Computed values

| Formula | Case | Theory | Remark | Isotropic component of the ¹⁷O hyperfine tensor [MHz] | ¹⁷O hyperfine principal value (smallest in magnitude) [MHz] | ¹⁷O hyperfine tensor eigenvalue of second-largest magnitude [MHz] | Largest-magnitude principal value of the ¹⁷O hyperfine tensor [MHz] |
|---|---|---|---|---|---|---|---|
| amorphous phase of In-Ga-Zn-O with 1:2:1 cation stoichiometry | O atom (neighbours Ga at 1.87 Å (which has 4 O), Ga at 1.91 Å (5 O), Ga at 1.92 Å (5 O); 2.34 Å from the defect) at interstitial H (charge 0; as H on metal; nearest metals Zn at 1.7 Å, Zn at 2.6 Å, Ga at 2.9 Å, Ga at 3.2 Å and Zn at 3.3 Å) | LAK on r2SCAN geometries | a learned potential made the glass; the structure isn't a minimum in HSE06; this form is never the stable one in HSE06 | -30.9 | -21.6 | -21.7 | -49.5 |
| amorphous InGaZnO4 (cooled at 3 K/ps) | O atom (neighbours Ga at 1.86 Å (which has 3 O), In at 2.12 Å (6 O), In at 2.16 Å (6 O), In at 2.37 Å (6 O); 2.91 Å from the defect) at an O vacancy (charge +1; the missing O was bonded to 1 In, 1 Ga and 2 Zn; nearest metals Ga at 1.9 Å, Zn at 2.0 Å, Zn at 2.3 Å, In at 2.5 Å and Zn at 3.0 Å) | r2SCAN | not checked against measurements; a learned potential made the glass; this form is never the stable one in HSE06 | -47.3 | -36.7 | -36.9 | -68.3 |
| non-crystalline In-Zn oxide of metal composition In:Zn = 1:2 | O atom (neighbours Zn at 1.90 Å (which has 4 O), Zn at 1.98 Å (3 O), Zn at 2.01 Å (4 O), In at 2.36 Å (6 O); 3.77 Å from the defect) at an O vacancy holding one H (charge 0; as H on metal; the missing O was bonded to 1 In and 3 Zn; nearest metals Zn at 2.0 Å, Zn at 2.2 Å, Zn at 2.3 Å, In at 2.4 Å and Zn at 2.7 Å) | HSE06 on r2SCAN geometries | not checked against measurements; a learned potential made the glass; it may ionize in a larger cell; this form is never the stable one in HSE06 | -55.6 | -43.4 | -43.7 | -79.7 |
| non-crystalline Ga-Zn oxide of metal composition Ga:Zn = 1:1 | O atom (neighbours Ga at 1.79 Å (which has 3 O), Zn at 1.89 Å (4 O), Zn at 1.91 Å (5 O); 2.78 Å from the defect) at an O vacancy (charge +1; the missing O was bonded to 2 Ga and 1 Zn; nearest metals Ga at 1.7 Å, Ga at 1.9 Å, Zn at 2.6 Å, Zn at 2.8 Å and Ga at 3.3 Å) | r2SCAN | not checked against measurements; a learned potential made the glass; it may ionize in a larger cell; this form is never the stable one in HSE06 | -44.9 | -35.4 | -35.7 | -63.5 |
| non-crystalline Ga-Zn oxide of metal composition Ga:Zn = 2:1 | O atom (neighbours Ga at 1.80 Å (which has 4 O), Ga at 1.94 Å (5 O), Ga at 1.97 Å (3 O); 2.9 Å from the defect) at an O vacancy holding one H (charge 0; as H on metal; the missing O was bonded to 2 Ga and 2 Zn; nearest metals Ga at 1.9 Å, Zn at 2.1 Å, Ga at 2.1 Å, Zn at 3.2 Å and Ga at 3.2 Å) | r2SCAN | not checked against measurements; a learned potential made the glass; this form is never the stable one in HSE06 | -33.3 | -23.4 | -23.5 | -53.1 |
| amorphous phase of In-Ga-Zn-O with 1:4:1 cation stoichiometry | O atom (neighbours Ga at 1.84 Å (which has 5 O), Ga at 2.09 Å (4 O), Ga at 2.21 Å (6 O), In at 2.27 Å (5 O); 2.27 Å from the defect) at an O vacancy (charge +1; the missing O was bonded to 3 Ga; nearest metals Ga at 1.8 Å, Ga at 2.0 Å, Ga at 2.2 Å, Ga at 3.1 Å and Zn at 3.1 Å) | HSE06 on r2SCAN geometries | not checked against measurements; a learned potential made the glass; it may ionize in a larger cell; this form is never the stable one in HSE06 | -101 | -88.0 | -88.0 | -125 |
| amorphous In-Ga oxide (In:Ga = 1:5) | O atom (neighbours Ga at 1.87 Å (which has 4 O), Ga at 1.87 Å (4 O), Ga at 1.92 Å (3 O); 3.24 Å from the defect) at an O vacancy (charge +1; the missing O was bonded to 3 Ga; nearest metals Ga at 1.7 Å, Ga at 2.7 Å, Ga at 2.7 Å, Ga at 3.2 Å and Ga at 3.3 Å) | r2SCAN | not checked against measurements; a learned potential made the glass; this form is never the stable one in HSE06 | -66.8 | -58.6 | -58.8 | -83.2 |
| amorphous phase of In-Ga-Zn-O with 1:1:2 cation stoichiometry | O atom (neighbours In at 2.07 Å (which has 3 O), In at 2.08 Å (6 O), In at 2.13 Å (6 O); 3.4 Å from the defect) at an O vacancy holding one H (charge 0; as H on metal; the missing O was bonded to 3 In and 1 Zn; nearest metals Zn at 1.9 Å, In at 2.2 Å, In at 2.8 Å, In at 3.4 Å and Zn at 3.8 Å) | r2SCAN | not checked against measurements; a learned potential made the glass; this form is never the stable one in HSE06 | -61.4 | -43.7 | -44.3 | -96.1 |
| amorphous In-Ga-Zn oxide (In:Ga:Zn = 2:1:1) | O atom (neighbours Ga at 1.92 Å (which has 4 O), Zn at 2.00 Å (4 O), In at 2.14 Å (4 O), Zn at 2.24 Å (5 O); 2.98 Å from the defect) at an O vacancy (charge +1; the missing O was bonded to 3 In and 1 Zn; nearest metals In at 1.9 Å, Zn at 2.2 Å, In at 2.3 Å, In at 2.4 Å and Ga at 3.3 Å) | HSE06 on r2SCAN geometries | not checked against measurements; a learned potential made the glass; this form is never the stable one in HSE06 | -48.1 | -33.3 | -33.5 | -77.4 |
| amorphous phase of In-Ga-Zn-O with 1:3:6 cation stoichiometry | O atom (neighbours Ga at 1.85 Å (which has 4 O), Zn at 1.89 Å (3 O), Zn at 1.99 Å (4 O); 3.27 Å from the defect) at an O vacancy (charge +1; the missing O was bonded to 4 Zn; nearest metals Zn at 1.9 Å, Zn at 2.0 Å, Zn at 2.8 Å, Zn at 2.9 Å and Zn at 3.2 Å) | LAK on r2SCAN geometries | not checked against measurements; a learned potential made the glass; this form is never the stable one in HSE06 | -34.1 | -27.9 | -28.0 | -46.5 |
| amorphous In-Ga-Zn oxide (In:Ga:Zn = 1:3:2) | O atom (neighbours Ga at 1.90 Å (which has 3 O), Ga at 2.14 Å (5 O), In at 2.20 Å (5 O), In at 2.21 Å (5 O); 2.29 Å from the defect) at an O vacancy (charge +1; the missing O was bonded to 1 In, 1 Ga and 2 Zn; nearest metals Ga at 1.6 Å, Zn at 1.9 Å, Zn at 2.3 Å, In at 2.7 Å and Ga at 3.5 Å) | HSE06 on r2SCAN geometries | not checked against measurements; a learned potential made the glass; this form is never the stable one in HSE06 | -47.0 | -36.9 | -37.2 | -66.9 |
| amorphous phase of In-Ga-Zn-O with 3:2:1 cation stoichiometry | O atom (neighbours Ga at 1.83 Å (which has 3 O), Zn at 1.98 Å (4 O), In at 2.17 Å (6 O); 3.24 Å from the defect) at an O vacancy (charge +1; the missing O was bonded to 2 In and 2 Ga; nearest metals Ga at 1.8 Å, Ga at 1.9 Å, In at 2.2 Å, In at 2.4 Å and Ga at 3.5 Å) | r2SCAN | not checked against measurements; a learned potential made the glass; this form is never the stable one in HSE06 | -32.9 | -19.8 | -20.4 | -58.4 |
| non-crystalline In-Ga oxide of metal composition In:Ga = 1:2 | O atom (neighbours Ga at 1.83 Å (which has 4 O), Ga at 1.89 Å (3 O), Ga at 1.92 Å (5 O); 3.07 Å from the defect) at an O vacancy (charge +1; the missing O was bonded to 1 In and 3 Ga; nearest metals Ga at 1.8 Å, Ga at 1.8 Å, Ga at 2.3 Å, In at 2.8 Å and Ga at 3.1 Å) | HSE06 on r2SCAN geometries | not checked against measurements; a learned potential made the glass; this form is never the stable one in HSE06 | -46.7 | -37.5 | -38.0 | -64.7 |
| non-crystalline Ga-Zn oxide of metal composition Ga:Zn = 1:5 | O atom (neighbours Ga at 1.85 Å (which has 3 O), Zn at 1.95 Å (4 O), Zn at 1.95 Å (3 O); 2.36 Å from the defect) at an O vacancy holding one H (charge 0; as H on metal; the missing O was bonded to 1 Ga and 3 Zn; nearest metals Ga at 1.7 Å, Zn at 2.0 Å, Zn at 2.0 Å, Zn at 2.2 Å and Zn at 3.1 Å) | LAK on r2SCAN geometries | not checked against measurements; a learned potential made the glass; this form is never the stable one in HSE06 | -35.9 | -27.1 | -27.2 | -53.5 |
| amorphous In-Zn oxide (In:Zn = 1:5) | O atom (neighbours Zn at 1.93 Å (which has 4 O), Zn at 2.01 Å (4 O), Zn at 2.10 Å (4 O), In at 2.19 Å (4 O); 3.07 Å from the defect) at an O vacancy (charge +1; the missing O was bonded to 3 In; nearest metals In at 1.9 Å, In at 2.2 Å, In at 2.9 Å, Zn at 3.1 Å and Zn at 3.2 Å) | LAK on r2SCAN geometries | not checked against measurements; a learned potential made the glass; it may ionize in a larger cell; this form is never the stable one in HSE06 | -91.0 | -75.0 | -75.0 | -121 |
| amorphous phase of In-Ga-Zn-O with 3:1:2 cation stoichiometry | O atom (neighbours Ga at 1.84 Å (which has 5 O), Zn at 1.93 Å (4 O), In at 2.12 Å (6 O); 2.38 Å from the defect) at interstitial H (charge 0; as H on metal; nearest metals Zn at 1.7 Å, Zn at 1.9 Å, In at 2.7 Å, Ga at 3.1 Å and In at 3.3 Å) | HSE06 on r2SCAN geometries | a learned potential made the glass; the structure isn't a minimum in HSE06; this form is never the stable one in HSE06 | -19.5 | -2.3 | -2.4 | -53.6 |
| amorphous In-Ga-Zn oxide (In:Ga:Zn = 2:3:1) | O atom (neighbours Zn at 1.92 Å (which has 4 O), Ga at 2.12 Å (4 O), In at 2.15 Å (6 O), In at 2.25 Å (6 O); 2.8 Å from the defect) at an O vacancy (charge +1; the missing O was bonded to 1 In and 2 Ga; nearest metals Ga at 1.9 Å, In at 2.6 Å, Ga at 2.8 Å, In at 3.2 Å and Ga at 3.5 Å) | HSE06 on r2SCAN geometries | not checked against measurements; a learned potential made the glass; it may ionize in a larger cell; this form is never the stable one in HSE06 | -93.0 | -88.0 | -88.0 | -102 |
| amorphous In-Ga oxide (In:Ga = 1:1) | O atom (neighbours Ga at 1.89 Å (which has 4 O), Ga at 1.95 Å (4 O), Ga at 2.00 Å (5 O); 2.4 Å from the defect) at an O vacancy holding two H (charge +1; as H2; the missing O was bonded to 3 Ga; nearest metals Ga at 1.8 Å, Ga at 2.2 Å, Ga at 2.3 Å, Ga at 3.3 Å and In at 3.4 Å) | r2SCAN | not checked against measurements; a learned potential made the glass; it may ionize in a larger cell; this form is never the stable one in HSE06 | -54.0 | -48.4 | -48.5 | -65.1 |
| amorphous phase of In-Ga-Zn-O with 4:2:3 cation stoichiometry | O atom (neighbours Ga at 2.05 Å (which has 5 O), In at 2.08 Å (5 O), In at 2.14 Å (4 O); 2.84 Å from the defect) at an O vacancy (charge +1; the missing O was bonded to 3 In; nearest metals In at 1.9 Å, In at 2.2 Å, In at 2.3 Å, Ga at 3.0 Å and Zn at 3.1 Å) | r2SCAN | not checked against measurements; a learned potential made the glass; it may ionize in a larger cell; this form is never the stable one in HSE06 | -46.8 | -36.6 | -36.8 | -67.2 |
| amorphous Ga-Zn oxide (Ga:Zn = 1:2) | O atom (neighbours Zn at 1.90 Å (which has 3 O), Zn at 1.97 Å (4 O), Ga at 2.07 Å (4 O), Zn at 2.11 Å (4 O); 2.58 Å from the defect) at an O vacancy (charge +1; the missing O was bonded to 1 Ga and 3 Zn; nearest metals Ga at 2.0 Å, Zn at 2.1 Å, Zn at 2.3 Å, Zn at 2.4 Å and Zn at 3.5 Å) | r2SCAN | not checked against measurements; a learned potential made the glass; this form is never the stable one in HSE06 | -95.0 | -86.0 | -86.0 | -114 |
| amorphous In-Zn oxide (In:Zn = 1:1) | O atom (neighbours Zn at 1.96 Å (which has 4 O), Zn at 2.08 Å (4 O), In at 2.19 Å (6 O), In at 2.30 Å (4 O); 3.78 Å from the defect) at an O vacancy (charge +1; the missing O was bonded to 1 In and 2 Zn; nearest metals Zn at 1.8 Å, In at 2.0 Å, Zn at 2.3 Å, Zn at 3.4 Å and Zn at 3.5 Å) | r2SCAN | not checked against measurements; a learned potential made the glass; this form is never the stable one in HSE06 | -29.8 | -19.8 | -20.1 | -49.7 |
| amorphous In-Ga-Zn oxide (In:Ga:Zn = 3:1:1) | O atom (neighbours Zn at 1.99 Å (which has 4 O), Zn at 2.08 Å (5 O), In at 2.17 Å (5 O), Zn at 2.22 Å (4 O); H at 1.99 Å; 1.99 Å from the defect) with the most spin in its sphere at interstitial H (charge 0; as H on metal; nearest metals In at 1.9 Å, Ga at 2.0 Å, Zn at 2.4 Å, In at 3.5 Å and Zn at 3.6 Å) | r2SCAN | a learned potential made the glass; the structure isn't a minimum in HSE06; this form is never the stable one in HSE06 | -65.0 | -6.0 | -7.0 | -181 |
| non-crystalline In-Ga oxide of metal composition In:Ga = 2:1 | O atom (neighbours Ga at 2.01 Å (which has 4 O), In at 2.08 Å (5 O), In at 2.22 Å (6 O), In at 2.31 Å (6 O); 3.12 Å from the defect) at an O vacancy (charge +1; the missing O was bonded to 2 In and 1 Ga; nearest metals Ga at 1.9 Å, In at 2.0 Å, In at 2.7 Å, In at 3.3 Å and In at 3.5 Å) | r2SCAN | not checked against measurements; a learned potential made the glass; it may ionize in a larger cell; this form is never the stable one in HSE06 | -43.3 | -34.1 | -34.4 | -61.6 |
| amorphous In-Ga-Zn oxide (In:Ga:Zn = 2:1:2) | O atom (neighbours Zn at 1.94 Å (which has 4 O), Ga at 2.00 Å (5 O), In at 2.24 Å (5 O), In at 2.26 Å (5 O); 2.63 Å from the defect) at interstitial H (charge 0; as H on metal; nearest metals Zn at 1.7 Å, Zn at 1.8 Å, In at 2.9 Å, In at 3.3 Å and In at 3.5 Å) | LAK on r2SCAN geometries | a learned potential made the glass; the structure isn't a minimum in HSE06; this form is never the stable one in HSE06 | -27.3 | -11.7 | -12.2 | -57.9 |
| amorphous phase of In-Ga-Zn-O with 5:1:6 cation stoichiometry | O atom (neighbours Zn at 1.95 Å (which has 3 O), Zn at 2.15 Å (4 O), In at 2.18 Å (6 O), Zn at 2.20 Å (4 O); 2.6 Å from the defect) at an O vacancy holding one H (charge 0; as H on metal; the missing O was bonded to 2 In and 2 Zn; nearest metals Zn at 1.9 Å, Zn at 2.1 Å, In at 2.1 Å, In at 2.3 Å and In at 3.7 Å) | HSE06 on r2SCAN geometries | not checked against measurements; a learned potential made the glass; this form is never the stable one in HSE06 | -23.7 | -10.9 | -11.0 | -49.2 |
| amorphous Ga-Zn oxide (Ga:Zn = 5:1) | O atom (neighbours Ga at 1.84 Å (which has 5 O), Ga at 1.85 Å (3 O), Zn at 2.04 Å (5 O); 3.24 Å from the defect) at an O vacancy (charge +1; the missing O was bonded to 3 Ga; nearest metals Ga at 1.6 Å, Ga at 2.7 Å, Ga at 2.8 Å, Ga at 3.1 Å and Ga at 3.4 Å) | r2SCAN | not checked against measurements; a learned potential made the glass; this form is never the stable one in HSE06 | -64.2 | -50.9 | -51.4 | -90.3 |
| Ga2O3 in the amorphous state | O atom (neighbours Ga at 1.78 Å (which has 4 O), Ga at 1.89 Å (4 O), Ga at 1.91 Å (4 O); 2.06 Å from the defect) at an O vacancy (charge +1; the missing O was bonded to 3 Ga; nearest metals Ga at 1.7 Å, Ga at 1.7 Å, Ga at 2.5 Å, Ga at 3.1 Å and Ga at 3.1 Å) | r2SCAN | not checked against measurements; a learned potential made the glass; this form is never the stable one in HSE06 | -65.0 | -55.0 | -55.2 | -84.7 |
| non-crystalline In-Ga oxide of metal composition In:Ga = 3:1 | O atom (neighbours Ga at 1.88 Å (which has 4 O), Ga at 1.88 Å (3 O), In at 2.13 Å (6 O); 2.85 Å from the defect) at an O vacancy (charge +1; the missing O was bonded to 2 In and 1 Ga; nearest metals Ga at 1.8 Å, In at 2.1 Å, In at 2.7 Å, In at 2.9 Å and In at 3.7 Å) | HSE06 on r2SCAN geometries | not checked against measurements; a learned potential made the glass; this form is never the stable one in HSE06 | -64.7 | -52.3 | -52.6 | -89.3 |
| amorphous In-Zn oxide (In:Zn = 5:1) | O atom (neighbours In at 2.16 Å (which has 6 O), In at 2.17 Å (5 O), In at 2.30 Å (5 O), In at 2.34 Å (6 O); 3.08 Å from the defect) at an O vacancy (charge +1; the missing O was bonded to 1 In and 2 Zn; nearest metals Zn at 1.8 Å, In at 2.0 Å, Zn at 2.3 Å, In at 3.1 Å and In at 3.6 Å) | r2SCAN | not checked against measurements; a learned potential made the glass; it may ionize in a larger cell; this form is never the stable one in HSE06 | -50.0 | -42.5 | -42.7 | -64.8 |